Cr2AlC MAX phase [P6_3/mmc, hexagonal], dilute Zr dopant
functional: r²SCAN
remark: it replaces Cr; with a chemical potential of -0.06 eV for the replaced atom
enthalpy of dissolution of the solute from its elemental form: -0.06 eV

HfTi7N8 [Fm-3m], dilute Si solute
functional: r²SCAN
remark: it replaces Hf; with a chemical potential of -2.08 eV for the replaced atom
enthalpy of dissolution of the solute from its elemental form: 1.60 eV

Hf-Ga compound Hf2Ga [I4/mcm, tetragonal], dilute Mn dopant
functional: r²SCAN
remark: it replaces Ga; with a chemical potential of -1.4 eV for the replaced atom
enthalpy of dissolution of the solute from its elemental form: 0.21 eV

RuO2 [P42/mnm], dilute Pd solute
functional: r²SCAN
remark: it replaces Ru; with a chemical potential of -1.38 eV for the replaced atom
enthalpy of dissolution of the solute from its elemental form: 0.47 eV

inverse Heusler Fe2CoGe, dilute Ga dopant
functional: r²SCAN
remark: it replaces Ge; with a chemical potential of -0.03 eV for the replaced atom
enthalpy of dissolution of the solute from its elemental form: -0.15 eV

CoRu3 [P-6m2], dilute Cu solute
functional: r²SCAN
remark: it replaces Co; with a chemical potential of 0.0 eV for the replaced atom
enthalpy of dissolution of the solute from its elemental form: 0.23 eV

orthorhombic WB, dilute Si dopant
functional: r²SCAN
remark: it replaces B; with a chemical potential of -0.66 eV for the replaced atom
enthalpy of dissolution of the solute from its elemental form: 1.62 eV

Sc-Zr-Mo compound ScZrMo4 [F-43m, cubic], dilute Cu dopant
functional: r²SCAN
remark: it replaces Mo; with a chemical potential of 0.0 eV for the replaced atom
enthalpy of dissolution of the solute from its elemental form: 0.47 eV

Ag, dilute S dopant
functional: r²SCAN
remark: it replaces Ag
enthalpy of dissolution of the solute from its elemental form: 0.28 eV
enthalpy of solution at saturation: 0.66 eV
ΔV on adding the solute: 1.5 Å³ per solute atom
strongest solute–vacancy binding energy among neighboring sites: 0.26 eV

A15 Cr3Ge, dilute Rh dopant
functional: r²SCAN
remark: it replaces Cr; with a chemical potential of 0.0 eV for the replaced atom
enthalpy of dissolution of the solute from its elemental form: -0.51 eV

Ca-Au-In compound CaAuIn2 [Cmcm, orthorhombic], dilute Cu dopant
functional: r²SCAN
remark: it replaces Au; with a chemical potential of -0.77 eV for the replaced atom
enthalpy of dissolution of the solute from its elemental form: 0.20 eV

famatinite-type Cu3SbSe4, dilute C replacing Se
functional: r²SCAN
remark: with a chemical potential of -0.34 eV for the replaced atom
enthalpy of dissolution of the solute from its elemental form: 3.23 eV